DFT results

DFT (PBEsol) predicts that ordered Ga$_{0.5}$Al$_{0.5}$As$_{0.5}$Sb$_{0.5}$ in P3m1 has a formation energy of -0.21 eV/atom.
DFT (PBEsol) gives YAlF$_{6}$ in Fm$\bar{3}$m an electron effective mass of 0.61 m_e.
r2SCAN+D3(BJ) predicts that MoWReS5Te in Cm has a density of 7.221 g/cm³, a mean distance to the nearest neighbour of 2.415 Å, a lattice constant a of 17.02 Å, a lattice constant b of 3.198 Å, a lattice constant c of 6.610 Å and a β of the conventional cell of 105.4 °.
r2SCAN meta-GGA gives Pt$_{4}$Pd$_{3}$In in I4/mmm (remark: without LO-TO splitting) a highest zone-center phonon of 199 cm-1.
rev-vdW-DF2 predicts that ordered Ge$_{0.625}$Sn$_{0.375}$ in R3m has a density of states within about 0.2 eV of the Fermi level of 0.081 states/eV per atom.
DFT-LDA gives Au$_{2}$AgIn in P4/mmm a volume of 17.4 Å³/atom.
r2SCAN meta-GGA predicts that Mg$_{2}$Cd$_{2}$Zn$_{2}$Se$_{3}$S$_{3}$ in P1 has a volume of 24.1 Å³/atom.
optB86b-vdW predicts that YInCO in R$\bar{3}$m has a volume of 15.7 Å³/atom.